formula	symmetry	functional	remark	energy of mixing from AgBr and CuBr in the Fm-3m structure [meV/atom]
Cu₃AgBr₄	No. 221	BLYP	doubtful: it includes the strain energy of another functional's geometry	24.83